Sr2Pd3Sb4 (P-4m2) by r2SCAN → electronic density of states near the Fermi level (within about 0.2 eV) 0.390 states/eV per atom
AgCaCl6 (No. 166) by v2-sregTM → theoretical band gap 0.0 eV
B2 IrTi, at 12 GPa by PBEsol → R at 589 nm 43.06 %, Im(ñ) at 589 nm 2.171, n at 193 nm 1.043
BiY3O6 (No. 148) by MACE-MPA-0 (machine-learned potential) → polycrystalline shear modulus in the Voigt-Reuss-Hill approximation 50.49 GPa, aggregate Young's modulus Y (VRH) 133.4 GPa, elastic tensor component C11 198.9 GPa, elastic tensor component C12 81.90 GPa, elastic tensor component C13 97.69 GPa, elastic tensor component C33 165.3 GPa
Os2PuSi2 (No. 139) by r2SCAN → mean atomic volume 17 Å³ per atom
MgGeP2 (No. 8) by mBEEF (remark: doubtful: it includes the strain energy of another functional's geometry) → configurational energy (I-42d ordering taken as zero) 159.4 meV per atom
ZrCrSi4C6 (Pmm2) by LDA → electronic density of states near the Fermi level (within about 0.4 eV) 0.257 states/eV per atom, spin polarization P close to the Fermi level 12.93 %, largest local magnetic moment (spin contribution) 0.937 μ_B
Zr3HfY4O14 (No. 166), -3% biaxial strain in the (0001) plane by PBE0@PBE → theoretical band gap 5.2 eV